Simulation summary

A missing O atom (V_O) in A-lanthanum(III) oxide (charge -1, spin 1/2, on the O site with 6 La at a mean 2.73 Å, about C3v symmetry, nucleus: La with 7 O at 2.31 to 2.76 Å, 3.86 Å from the atom with the most spin, mean of 3 alike) was studied in r²SCAN on HSE06 geometries (remark: hardly checked against measurements for such a metal; this charge is never the stable one; the defect's images may have set the spin's place; the orbital term is left out, and may be large; the isotropic part lacks core polarization), where its ¹³⁹La isotropic hyperfine coupling constant equals 13.6 MHz and its ¹³⁹La dipolar hyperfine term A_dip (A∥ = A_iso + 2A_dip) equals -0.35 MHz.